Within transition-state theory on rev-vdW-DF2//r2SCAN+rVV10, MoCl5 adsorbed on a full inhibitor layer of benzotriazole (bound by benzotriazole + OH* → C6H4N3* + H2O; 2.1 per nm²), less one molecule per cell, on amorphous SiO2 with 4.1 OH per 100 Å² of surface (1.45 nm² of surface per supercell) (remark: not checked against measurements; one patch of a glass that a learned potential made; the reference layer relaxed to a lower form; the slab has a lower form; with estimated vibrations) is found to have a kB T² d ln k_des/dT for molecular desorption at 400 °C of 0.84 eV, a log10 k_des (k_des in s⁻¹) for desorption of the intact molecule at 250 °C of 9.8, a log10 k_des (k_des in s⁻¹) for desorption of the intact molecule at 400 °C of 11.7 and a log10 k_des (k_des in s⁻¹) for desorption of the intact molecule at 550 °C of 12.8.